Calculated properties

With transition-state theory on HSE06-D3(BJ)//r2SCAN+rVV10, we obtain for the reaction Ru(tmm)(CO)3 → Ru(tmm)(CO)2* + CO (Ru(tmm)(CO)3 = tricarbonyl(trimethylenemethane)ruthenium) at a full inhibitor layer of aniline (bound by aniline → C6H6N* + H*; 1.4 per nm²) on dehydrated a-SiO<sub>2</sub> (1.4 free OH nm⁻², strained and exposed Si) (1.45 nm² cell, gas at 10 Pa) (remark: not checked against measurements; an unconfirmed saddle; one patch of a glass that a learned potential made; the slab has a lower form; with estimated vibrations) a lg(k/s⁻¹) for the reaction starting from the adsorbed state, 250 °C of -5.3. With transition-state theory on rev-vdW-DF2//r2SCAN+rVV10, we obtain for the reaction O-H* + Hf(NEtMe)4 → O-Hf(NEtMe)3* + HNEtMe (Hf(NEtMe)4 = tetrakis(ethylmethylamido)hafnium) at a full inhibitor layer of aniline (bound by aniline + OH* → C6H6N* + H2O; 4.2 per nm²), less one molecule per cell, on amorphous HfO2 with 6.7 OH per nm² (1.19 nm² cell, gas at 10 Pa) (remark: not checked against measurements; a surface atom is drawn up, over an unknown barrier; an unconfirmed saddle; crowded by its periodic images; one patch of a glass that a learned potential made; with estimated vibrations) a lg(k/s⁻¹) for the reaction starting from the adsorbed state, 250 °C of 2.6. With transition-state theory on ωB97M-V//r2SCAN+rVV10, we obtain for the reaction N-[C3H7Cl2Si]* + Ru(EtCp)2 → N-Ru(EtCp)* + [C3H7Cl2Si]EtCp (Ru(EtCp)2 = bis(ethylcyclopentadienyl)ruthenium) at a full inhibitor layer of trichloro(propyl)silane (bound by Si(nPr)Cl3 + H* → SiC3H7Cl2* + HCl; 2.6 per nm²), less one molecule per cell, on amorphous Si3N4 with 4.3 NH2 and 4.3 NH per nm² (1.16 nm² cell, gas at 10 Pa) (remark: not checked against measurements; a spectator ligand has slipped on or left its metal; from a constrained structure, not a true saddle; its edge-sharing tetrahedra may be unusually reactive; one patch of a glass that a learned potential made; the slab has a lower form; with estimated vibrations) a lg(k/s⁻¹) for the reaction starting from the adsorbed state, 250 °C of -26.6. With transition-state theory on rev-vdW-DF2//r2SCAN+rVV10, we obtain for the reaction benzotriazole → C6H4N3* + H* (by N-H scission) on bare Mo(110) (1.12 nm² cell, gas at 10 Pa) (remark: this method missed its lab check on sticking probabilities; with estimated vibrations) a lg(k/s⁻¹) for the reaction starting from the adsorbed state, 250 °C of 5.0. Calculations on the reaction Ru(tmm)(CO)3 → Ru(CO)3* + tmm* (Ru(tmm)(CO)3 = tricarbonyl(trimethylenemethane)ruthenium) at a full inhibitor layer of benzotriazole (bound by benzotriazole → C6H4N3* + ½ H2; 4.7 per nm²) on clean Cu(111) (1.48 nm² cell, gas at 10 Pa) with transition-state theory on rev-vdW-DF2//r2SCAN+rVV10 (remark: not checked against measurements; a surface atom is drawn up, over an unknown barrier; from a constrained structure, not a true saddle; its electronic state is in doubt; with estimated vibrations) yield a lg(k/s⁻¹) for the reaction starting from the adsorbed state, 250 °C of -21.9. With transition-state theory on rev-vdW-DF2//r2SCAN+rVV10, we obtain for the reaction [C2H3O2]* + Hf(OtBu)4 → OtBu* + [C2H3O2]Hf(OtBu)3* (Hf(OtBu)4 = tetrakis(tert-butoxo)hafnium) at a full inhibitor layer of acetic acid (bound by AcOH → C2H3O2* + ½ H2; 7.4 per nm²) on clean W(110) (1.48 nm² cell, gas at 10 Pa) (remark: not checked against measurements; a surface atom is drawn up, over an unknown barrier; from a constrained structure, not a true saddle; with estimated vibrations) a lg(k/s⁻¹) for the reaction starting from the adsorbed state, 250 °C of -70.9. Calculations on the reaction Hf(NO3)4 → Hf(NO3)3* + NO3* on non-crystalline TiO<sub>2</sub> with 4.1 surface OH groups per square nanometer (1.46 nm² cell, gas at 10 Pa) with transition-state theory on ωB97M-V//r2SCAN+rVV10 (remark: r2SCAN+rVV10 missed its lab check on sticking probabilities; a lower path may exist; one patch of a glass that a learned potential made) yield a lg(k/s⁻¹) for the reaction starting from the adsorbed state, 250 °C of 4.8. With transition-state theory on HSE06-D3(BJ)//r2SCAN+rVV10, we obtain for the reaction [C2H3O2]* + Zr(NMe2)4 → NMe2* + [C2H3O2]Zr(NMe2)3* (Zr(NMe2)4 = tetrakis(dimethylamido)zirconium) at a full inhibitor layer of acetic acid (bound by AcOH + OH* → C2H3O2* + H2O; 4.5 per nm²), less one molecule per cell, on hydroxylated monoclinic ZrO2(-111), with 4.5 bridging OH per nm² (1.33 nm² cell, gas at 10 Pa) (remark: not checked against measurements; from a constrained structure, not a true saddle; the constraint may raise the top; with estimated vibrations) a lg(k/s⁻¹) for the reaction starting from the adsorbed state, 250 °C of 1.4. Calculations on the reaction O-H* + MoCl5 → O-MoCl4* + HCl at a full inhibitor layer of ethanol (bound by EtOH + OH* → C2H5O* + H2O; 5.4 per nm²), less one molecule per cell, on non-crystalline Al<sub>2</sub>O<sub>3</sub> with 7.2 surface OH groups per square nanometer (1.11 nm² cell, gas at 10 Pa) with transition-state theory on HSE06-D3(BJ)//r2SCAN+rVV10 (remark: not checked against measurements; from a constrained structure, not a true saddle; one patch of a glass that a learned potential made; the slab has a lower form; with estimated vibrations) yield a lg(k/s⁻¹) for the reaction starting from the adsorbed state, 400 °C of -0.5. With transition-state theory on optB88-vdW//r2SCAN+rVV10, we obtain for the reaction O-H* + MoO2Cl2 → O-MoO2Cl* + HCl at a full inhibitor layer of butanethiol (bound by BuSH + OH* → C4H9S* + H2O; 4.1 per nm²), less one molecule per cell, on amorphous WO3 with 4.1 OH per nm² (a model of tungsten's native oxide) (1.46 nm² cell, gas at 10 Pa) (remark: not checked against measurements; one patch of a glass that a learned potential made; with estimated vibrations) a lg(k/s⁻¹) for the reaction starting from the adsorbed state, 400 °C of 4.6. Calculations on the reaction Mo(PhEt)2 → Mo(PhEt)* + PhEt* (Mo(PhEt)2 = bis(ethylbenzene)molybdenum) at a full inhibitor layer of butanal (bound by butanal → C4H7O* + ½ H2; 5.6 per nm²), less one molecule per cell, on bare TiN(100) (1.78 nm² cell, gas at 10 Pa) with transition-state theory on rev-vdW-DF2//r2SCAN+rVV10 (remark: not checked against measurements; from a constrained structure, not a true saddle; with estimated vibrations) yield a lg(k/s⁻¹) for the reaction starting from the adsorbed state, 250 °C of -68.3. With transition-state theory on optB88-vdW//r2SCAN+rVV10, we obtain for the reaction SiMe3(NMe2) → SiMe3* + NMe2* (SiMe3(NMe2) = (dimethylamino)trimethylsilane) on H/Ru(0001) (θ = 1 ML, fcc hollows) (1.01 nm² cell, gas at 10 Pa) (remark: r2SCAN+rVV10 missed its lab check on sticking probabilities; another reaction may be faster; with estimated vibrations) a lg(k/s⁻¹) for the reaction starting from the adsorbed state, 250 °C of -9.9. With transition-state theory on rev-vdW-DF2//r2SCAN+rVV10, we obtain for the reaction Si-H* + SiMe3(NMe2) → Si-SiMe3* + HNMe2 (SiMe3(NMe2) = (dimethylamino)trimethylsilane) on (NH<sub>2</sub> + H)/Si(100)-(2×1) (1 NH<sub>2</sub> and 1 H per dimer, all NH<sub>2</sub> on the same side of the row) (1.18 nm² cell, gas at 10 Pa) (remark: this method missed its lab check on sticking probabilities; a higher saddle may lie on the way; the saddle covers only part of the step; with estimated vibrations) a lg(k/s⁻¹) for the reaction starting from the adsorbed state, 250 °C of -3.9. Calculations on the reaction O-H* + MoCl5 → O-MoCl4* + HCl at a full inhibitor layer of aniline (bound by aniline + OH* → C6H6N* + H2O; 4.2 per nm²) on Cu<sub>2</sub>O(100) with 5.6 bridging OH/nm² (model of native copper oxide) (1.43 nm² cell, gas at 10 Pa) with transition-state theory on optB88-vdW//r2SCAN+rVV10 (remark: not checked against measurements; the adsorbed precursor is ionized, so this holds only at about one per cell; with estimated vibrations) yield a lg(k/s⁻¹) for the reaction starting from the adsorbed state, 400 °C of -4.0. With transition-state theory on rev-vdW-DF2//r2SCAN+rVV10, we obtain for the reaction NH2* + Hacac → acac* + NH3 (Hacac = acetylacetone (enol)) on AlN(0001) with three NH<sub>2</sub> and one NH<sub>3</sub> per four surface Al atoms (1.00 nm² cell, gas at 10 Pa) (remark: this method missed its lab check on sticking probabilities; an upper limit; from a constrained structure, not a true saddle; the polar slab has an unscreened field; with estimated vibrations) a lg(k/s⁻¹) for the reaction starting from the adsorbed state, 250 °C of -24.8. Calculations on the reaction [C5H7O2]* + Ru(tmm)(CO)3 → [C5H7O2]Ru(tmm)(CO)2* + CO (Ru(tmm)(CO)3 = tricarbonyl(trimethylenemethane)ruthenium) at a full inhibitor layer of acetylacetone (enol) (bound by Hacac + OH* → C5H7O2* + H2O; 3.1 per nm²), less one molecule per cell, on amorphous Ta2O5 with 4.7 OH per nm² (1.27 nm² cell, gas at 10 Pa) with transition-state theory on rev-vdW-DF2//r2SCAN+rVV10 (remark: not checked against measurements; one patch of a glass that a learned potential made; the slab has a lower form; with estimated vibrations) yield a lg(k/s⁻¹) for the reaction starting from the adsorbed state, 250 °C of -3.5.